Computed values

When the (10-10) surface of Cd₂ZnSe₃ (P31m) (6.3-Å-thick slab) is calculated with r²SCAN, the electron affinity is 3.81 eV.